Simulation summary

r2SCAN+rVV10 run on Rb2LaPaTe4 [P2/m, no. 10] finished: free-carrier plasma frequency = 0.64 eV, root-mean-square Fermi velocity = 1.50 ×10⁵ m/s, ρ_0λ product = 197 ×10⁻¹⁶ Ω m², ω_p,min = 0.31 eV, largest principal value of ω_p = 0.83 eV, resistivity–mean free path product along the best axis = 119 ×10⁻¹⁶ Ω m²
r2SCAN meta-GGA run on Cs3Cd2PaO6 [P-3m1] finished: E_hull = 76 meV atom⁻¹, atomization energy per atom = 4.34 eV per atom, D_calc = 5.49 g/cm^3, formation energy with SOC = -2.049 eV per atom
r2SCAN meta-GGA run on WMn3Pt12 [P4/mmm, no. 123] finished: electric field gradient (EFG) V_zz at tungsten nuclei = 2.10 ×10²¹ V/m², EFG asymmetry (W) = 0.00
r2SCAN+rVV10 run on C11H11BrO2 [P-1] finished: ΔH_f = -0.18 eV per atom
r2SCAN+rVV10 run on K2LaBiTe4 [P2/m] finished: electron effective mass m_n* (density of states) = 0.52 mₑ, effective density of states in the conduction band at 300 K = 9.4e+18 per cm³, energy separation between the two lowest conduction bands = 0.60 eV, hole effective mass = 0.92 mₑ, hole density-of-states effective mass = 1.2 mₑ, VB effective density of states at 300 K = 3.5e+19 per cm³
r2SCAN meta-GGA run on LaPd2Au [Pmma, no. 51] finished: ε_1 at 633 nm = -1.1, dielectric loss factor ε″ at 633 nm wavelength = 19
r2SCAN meta-GGA run on Mo2NiPt8 [C2/m, no. 12] finished: mean Bader basin volume V_Bader of Mo = 12.2 Å^3, mean Bader basin volume V_Bader of Ni = 10.4 Å^3, mean Bader basin volume V_Bader of Pt = 16.2 Å^3
r2SCAN meta-GGA run on CaPdZn3 [Cmcm, no. 63] finished: free-carrier plasma frequency = 4.49 eV, root-mean-square Fermi velocity = 5.97 ×10⁵ m/s, ρ_0λ product = 16.0 ×10⁻¹⁶ Ω m², ω_p,min = 3.87 eV, largest principal value of ω_p = 5.03 eV, resistivity–mean free path product along the best axis = 12.7 ×10⁻¹⁶ Ω m²
r2SCAN meta-GGA run on Mg2AgAl [Cmcm] finished: interband imaginary permittivity ε″ at 0.5 eV = 99, interband imaginary permittivity ε″ at 0.75 eV = 81, interband imaginary permittivity ε″ at 1 eV = 68, interband imaginary permittivity ε″ at 1.25 eV = 52, interband imaginary permittivity ε″ at 1.5 eV = 36, interband imaginary permittivity ε″ at 2 eV = 27
r2SCAN+rVV10 run on K2In2Te3 [C2/m, no. 12] finished: number of electrons in occupied 3p states per K atom = 6.0, occupied K 3p band center relative to the valence band maximum = -14.05 eV, number of electrons in occupied 5s states per In atom = 1.2, occupied In 5s band center relative to the valence band maximum = -5.47 eV, number of electrons in occupied 5p states per In atom = 1.8, number of electrons in occupied 5s states per Te atom = 1.7
r2SCAN meta-GGA run on La2Ni3As4 [P-4m2, no. 115] finished: average imaginary part of the interband relative permittivity (800–2500 nm) = 24
r2SCAN+rVV10 shifted to the HSE06 gap run on Cs3YBi2S6 [C2/m, no. 12] finished: refractive index n (λ → ∞) = 2.53, high-frequency relative permittivity = 6.41, refractive index at 589 nm = 2.74, birefringence in the long-wavelength limit = 0.173, birefringence value (Δn) at λ = 589 nm = 0.245, direct optical absorption onset E_onset at 1 μm⁻¹ = 3.21 eV